AlMn2W (space group P4/mmm, tetragonal) by rSCAN (remark: doubtful) -> formation energy per atom -0.06 eV/atom
PbZnSe2 (space group I-42d) by WC -> formation energy per atom -0.44 eV/atom
AgNaO2 (space group Cmcm, orthorhombic) by PBEsol -> formation energy per atom -0.72 eV/atom
W2Co3Al (space group P4/mmm) by vdW-DF-C09 (remark: doubtful: it includes the strain energy of another functional's geometry) -> formation energy per atom -0.21 eV/atom